Computed values

transition-state theory on optB88-vdW//r2SCAN+rVV10 (no better than guessing on published processes) gives the initial uptake of bis(cyclopentadienyl)dihydridomolybdenum with no inhibitor on pair of bare Mo(110) and, as its reference, amorphous SiO2 with 4.1 OH/nm² (precursor at 10 Pa) (remark: r2SCAN+rVV10 missed its lab check on sticking probabilities; first steps on ideal surfaces, not a film's selectivity; one patch of a glass that a learned potential made; the slab has a lower form; this approach missed its lab check on selectivity; uptake on Mo(110) may be too high; uptake on SiO2 may be too high) a log10 of the uptake rate on Mo(110) over that on SiO2 (350 °C) of 3.4.